| formula | space group | functional | density of states at the Fermi energy including spin-orbit interaction [per eV per atom] |
|---|---|---|---|
| orthorhombic Ta2Ru3Sn | Pmmm, #47 | r²SCAN | 0.66 |